Compound, Case, Functional, Remark, Result
SiClF3 adsorbed on Si-terminated tetragonal WSi2(112), -, detailed balance with unit sticking on optB88-vdW//rev-vdW-DF2, the same calculation in rev-vdW-DF2 missed its lab check on binding energies, log10 k_des(200 °C) in s⁻¹ 12.4; log10 k_des(300 °C) in s⁻¹ 12.9; log10 k_des(400 °C) in s⁻¹ 13.2
wurtzite AlN in which Ti replaces 8.33% of the cations and C replaces 8.33% of the anions, "zero pressure, one Al44Ti4C4N44 SQS", DFT (LDA), the same calculation in r2SCAN+rVV10 missed its lab check, "ε∞ (E ⊥ c) 5.02; electronic contribution-only relative permittivity ε∞,33, 3 ∥ c 5.40"
adlayer of tmm on Ru(10-15), "1.35 nm² cell, tmm: trimethylenemethane", RPBE//rev-vdW-DF2, -, "E_f per adsorbate at 0.7 nm⁻² (average, referenced to CH4(g) and H2(g)) 3.45 eV; E_f per adsorbate at 1.5 nm⁻² (average, referenced to CH4(g) and H2(g)) 3.49 eV; E_f per adsorbate at 3.0 nm⁻² (average, referenced to CH4(g) and H2(g)) 3.84 eV; E_f per adsorbate at 3.7 nm⁻² (average, referenced to CH4(g) and H2(g)) 4.42 eV"
"Si0.5Ge0.5(100)-(2×1), with one H on each dimer atom", "reaction Si-H* + SiMe3(NMe2) → Si-SiMe3* + HNMe2 (ligand exchange on a hydrogen-ended surface), 1.22 nm² cell", ωB97M-V//r2SCAN+rVV10 with a CCSD(T) cluster correction, not checked against measurements; one random arrangement of the alloy, "adsorption energy prior to reaction, negative for binding -0.52 eV; net reaction energy including product desorption, from separated reactants to separated products 0.05 eV; ΔE_rxn from the separated reactants to the adsorbed products, prior to desorption -0.31 eV; desorption energy of the volatile product 0.36 eV"